Calculated properties

We ran rev-vdW-DF2 on VRh (100) (Cmmm, orthorhombic) (17.3 Å thick film) and found that its density of states within about 0.2 eV of the Fermi level is 1.132 states/eV per atom.

We ran HSE on a (11-20) slab of trigonal BaPdSbO6 (P312) (5.3 Å thick) and found that its calculated band gap is 0.00 eV.